Computed values

crystal & symmetry & system & method & remark & result \\
\hline
Mg2CdZnO4 & Pm & Ga substituting for Cd (site 1 of 2), 1 in 4 & r2SCAN & - & theoretical widest gap near the Fermi level 1.593 eV; theoretical gap between filled and empty levels 0.000 eV \\
trigonal TiZr$_{3}$SeTe$_{7}$ & P3m1 & neutral antisite Ti on the Te sublattice (TiTe) (site 2 of 7), cell size N$_{atoms}$ = 36 & r2SCAN+SOC & - & density of states within about 0.4 eV of the Fermi level 0.575 states/eV per atom \\
trigonal GaInNi$_{4}$Zr$_{2}$ & P-3m1 & (10-10) facet, film thickness 7.2 Å & HSE06 & - & work function 3.78 eV \\
hexagonal PdHfGe & P6$_{3}$mc & As substitutional on Ge (AsGe), 1 out of 12 & PBEsol & - & density of states within about 0.4 eV of the Fermi level 0.286 states/eV per atom \\
tetragonal Ga$_{4}$Rh$_{5}$Fe & P4/mmm & (110) facet, film thickness 4.2 Å & AM05 & - & density of states within about 0.2 eV of the Fermi level 0.699 states/eV per atom; largest spin moment on one atom 3.259 μB \\
monoclinic ZrHfSSe$_{3}$ & Cm & - & SCAN & doubtful: it includes the strain energy of another functional's geometry & energy of formation -1.58 eV/atom \\
cubic CoLiC$_{4}$O$_{4}$ & P-43m & B substitutional on C (BC), x_B = 12.5% & AM05 & - & net spin moment of the cell 1 μB; largest spin moment on one atom 0.485 μB \\
tetragonal SnCdCu$_{2}$Te$_{4}$ & I-42m & - & LDA & - & theoretical widest gap near the Fermi level 0.410 eV; theoretical gap between filled and empty levels 0.000 eV \\
tetragonal CoCs$_{3}$Cl$_{5}$ & I4/mcm & neutral Li in an interstitial position ($\mathrm{Li_{i}}$), cell size N$_{atoms}$ = 36 & DD-RSH-CAM & - & theoretical gap between filled and empty levels 3.807 eV; net spin moment of the cell 11 μB; largest spin moment on one atom 2.801 μB \\
monoclinic Al$_{2}$Ca$_{3}$Ge$_{4}$ & C2/m & (010) facet, film thickness 6.1 Å & r2SCAN & - & mean distance to the nearest neighbour 2.659 Å; distance between the film's outermost nuclei 4.781 Å; shortest distance between two atoms 2.458 Å \\
tetragonal Ni$_{2}$PtCo$_{3}$ & I4$_{1}$/amd & (001) facet, film thickness 5.3 Å & r2SCAN & doubtful & net moment 1.37 μB/atom \\
cubic WRb$_{2}$Br$_{6}$ & Fm-3m & - & optB88-vdW & - & density of states within about 0.2 eV of the Fermi level 1.218 states/eV per atom \\
monoclinic TaCr$_{3}$Ag$_{2}$S$_{8}$ & P2/m & neutral S vacancy (VS) (next to 2 Ag and 3 Cr), cell size N$_{atoms}$ = 28 & BLYP & not the ground state & net spin moment of the cell 18 μB; largest spin moment on one atom 2.863 μB \\
ZnIn2GeO6 & R3 & Cd substituting for In (site 1 of 2), 1 in 8 & HSE06 & - & net spin moment of the cell 1 μB \\
monoclinic Au$_{4}$AgCu$_{3}$O$_{8}$ & Pm & - & rev-vdW-DF2 & - & energy of formation -0.28 eV/atom \\
hexagonal Ga$_{3}$Cu$_{3}$Pd & P6$_{3}$/m & (0001) facet, film thickness 10.4 Å & rev-vdW-DF2 & doubtful: it includes the strain energy of another functional's geometry & surface energy 1.06 J/m2 \\
tetragonal GeSi$_{5}$N$_{8}$ & I-4 & neutral N vacancy (VN) (next to 3 Si), cell size N$_{atoms}$ = 28 & TM & doubtful: the cell isn't fully relaxed & net spin moment of the cell 1 μB; largest spin moment on one atom 0.194 μB \\
HfTaSSe3 & P3m1 & I substituting for S, 1 in 4 & r2SCAN & doubtful: it includes the strain energy of another functional's geometry & substitution energy 0.05 eV \\
ReSeTe & - & S substitutional on Se (SSe) (site 1 of 2) in a sheet, 1 out of 12 & r2SCAN & - & theoretical widest gap near the Fermi level 1.224 eV; theoretical gap between filled and empty levels 1.224 eV \\
orthorhombic Zn$_{2}$HgMg$_{2}$Te$_{5}$ & Imm2 & (100) facet, film thickness 8.9 Å & SOGGA & - & electron affinity 3.64 eV \\
tetragonal Cu$_{2}$LaMg$_{6}$ & P4/mmm & - & PBEsol & - & shear modulus (Hill average) 18.62 GPa; Young's modulus (Hill average) 49.50 GPa; elastic constant C11 61.79 GPa; elastic constant C12 37.36 GPa; elastic constant C13 43.88 GPa; elastic constant C33 60.43 GPa \\
tetragonal Ag$_{2}$MgAsS$_{4}$ & I-4 & neutral Mg vacancy (VMg), 32-atom host supercell, chemical potentials taken from the elemental phases & PET-OMAD-S (machine-learned potential) & - & defect formation energy 2.44 eV \\
CrCu$_{2}$S$_{4}$ & - & Au substitutional on Cu (AuCu) in a sheet, 1 out of 8 & HISS & - & electron affinity 4.70 eV \\
tetragonal MgSr$_{4}$Ba$_{5}$ & P4/mmm & (101) facet, film thickness 8.6 Å & HSE06 & doubtful: it includes the strain energy of another functional's geometry & surface energy 0.39 J/m2 \\